First-principles data

[PET-MAD-S 1.6+D3(BJ) (machine-learned potential)] InNbF8 (Amm2): bulk modulus K = 46 GPa
[PBE] Cr6Fe8Ni8As7 (I-42m): mean atomic volume = 12.6 Å^3/atom
[PBEsol] MgHg2ZnTe4 (P-4m2), -0.5% uniaxial strain along [001]: computed energy band gap = 0.34 eV
[PET-OMat-S (machine-learned potential)] Co2In3 (P-3m1): elastic tensor component C44 = 47.76 GPa, VRH Poisson's ratio = 0.291, longitudinal sound speed in the polycrystalline material = 4.322 km/s, transverse sound velocity vt of the polycrystalline aggregate = 2.348 km/s, θD^el = 297.9 K